Cu₄Pt₅Mo(101) slab (space group #123), 10.9 Å film by AM05 (remark: doubtful: it includes the strain energy of another functional's geometry) → surface energy 2.46 J/m²
Sn₆InCu₃Au₂ (space group #164) by PET-OMat-S (machine-learned potential) → formation energy -0.07 eV per atom
PdAgF4 (space group P21/c), (001) surface, 8.4 Å film by WC (remark: doubtful: a missing or small moment may come from starting with too little spin, or none) → density of states within about 0.2 eV of the Fermi level 0.831 states/eV per atom
Al₃CuNiPt (space group #156), neutral vacant Al site (Va_Al) (next to 6 Al, 3 Cu, 2 Ni and 3 Pt), 36-atom cell, from the pure elements by r2SCAN-L (remark: doubtful: it includes the strain energy of another functional's geometry) → formation energy 0.76 eV
Co₃IrHf₄ (space group #166), neutral Co-on-Ir antisite defect (Co_Ir), 32-atom cell by DFT-r2SCAN → largest shift of a host atom 0.035 Å
AgAuHf, thin (110)-oriented layer, about 8 Å thick, with Cu for the outermost Ag by DFT (LDA) → work function 4.33 eV
TaSe3 (space group P21/m), Y substituting for Ta (site 2 of 2), 1 in 8 by vdW-DF-C09 → density of states within about 0.4 eV of the Fermi level 0.196 states/eV per atom
pyroxene-type GaBiO₃(001) slab, 19.8 Å film by DFT-r2SCAN → surface energy 1.42 J/m²